First-principles data

TiSb2(110)/BeS(110) stack / r²SCAN+rVV10 / shortest nearest-neighbor distance across the interface 2.44 Å / interface dipole -0.128 eV
NaCl(100)/Si3Ge(110) [diamond structure (100)] stack / r²SCAN+rVV10 / shortest nearest-neighbor distance across the interface 3.10 Å
Ti3Al(20-21)/NaBr(110) stack, lattice match 3 / r²SCAN+rVV10 / shortest nearest-neighbor distance across the interface 2.73 Å / interface dipole 1.87 eV
MnAs(10-10)/CaSe(100) stack / r²SCAN+rVV10 / shortest nearest-neighbor distance across the interface 2.98 Å / interface dipole 0.759 eV
Ag3Sn(100)/InF3(01-12) stack / r²SCAN+rVV10 / shortest nearest-neighbor distance across the interface 2.39 Å / interface dipole -2.53 eV
Au(100)/ZnGa2O4(110) stack, lattice match 4 / r²SCAN+rVV10 / shortest nearest-neighbor distance across the interface 2.34 Å / interface dipole -0.0678 eV
tetragonal MoO2(001)/rhombohedral Al2O3(01-12) stack, lattice match 4 / r²SCAN+rVV10 / shortest nearest-neighbor distance across the interface 1.85 Å / interface dipole -0.281 eV
MoC(10-10)/BaSnO3(110) stack, lattice match 2 / r²SCAN+rVV10 / shortest nearest-neighbor distance across the interface 1.36 Å / interface dipole 0.691 eV
LaMg3(100)/ScF3(100) stack / r²SCAN+rVV10 / shortest nearest-neighbor distance across the interface 2.02 Å / interface dipole -0.988 eV
Pd3Sn(100)/CaS(100) stack, lattice match 2 / r²SCAN+rVV10 / shortest nearest-neighbor distance across the interface 2.41 Å / interface dipole 1.82 eV
Pm-3m NbIr3(110) on F-43m BeTe(110) / r²SCAN+rVV10 / shortest nearest-neighbor distance across the interface 2.16 Å / interface dipole 0.708 eV
Al(100)/cubic BN(110) stack / r²SCAN+rVV10 / shortest nearest-neighbor distance across the interface 1.92 Å / interface dipole -1.03 eV